Simulation summary

PBEsol gives CoMnNi4 in Pm (on the lattice of CoPtNi4) a mean NN distance of 2.480 Å and an average of the 12 shortest interatomic distances from the Mn site of 2.532 Å.